Computed values

The band of the antisymmetric Si-C stretch of CH3 bonded to Si (mixed with the skeletal bend at Si bonded to two C, Cl and O; one mode per cell) at the reacting site after the step O-H* + SiMe3Cl → O-SiMe2Cl* + CH4 on amorphous SiO<sub>2</sub> with 4.1 OH/nm² (cell area 1.5 nm²) was studied in r2SCAN+rVV10 (remark: one small patch, and a learned potential made the glass; the product may have lower forms), where its average length of the stretching bonds equals 1.841 Å, its bond-projected interatomic force constant in Cartesian coordinates equals 16.5 eV/Å² and its share of the assigned vibration in the band equals 63 %.